Calculated properties

Crystal, Space group, Functional, Theoretical E_gap [eV], measured
triclinic Cd3Ga2Ti3O12, "P1, No. 1", r2SCANh, 3.97, -
VMoO5, P4/n, hybrid DFT (HSE06), 3.06, "optical gap 0.9 eV (direct allowed extrapolation, lower of two edges, photoacoustic spectroscopy)"
trigonal Co7Si6O12Cl14, "P3, No. 143", r2SCAN+U+rVV10, 3.04, -
trigonal K2Ba3Ta2W2O15, "P-3m1, No. 164", hybrid DFT (HSE06), 4.65, -
tetragonal Be2AlPN4, "I-4, No. 82", hybrid DFT (HSE06), 4.90, -
tetragonal BeAlBS4, "I-4, No. 82", DD-r2SCANH, 3.81, -
tetragonal La3Be2P4N11, "P4bm, No. 100", DFT (r2SCAN), 3.17, -
rhombohedral CaGd2ThAs4, "R-3m, No. 166", r2SCAN+rVV10, 0.27, -
calcite-type ScBO3, "R-3c, No. 167", DD-r2SCANH, 7.77, -
orthorhombic SrCaPt2Cd, "Pnma, No. 62", DFT (r2SCAN), 0.00, -
hexagonal LiAlSi7As2, "P63mc, No. 186", hybrid DFT (HSE06), 0.41, -
orthorhombic MnTiO4, "Cmmm, No. 65", hybrid DFT (HSE06), 1.74, -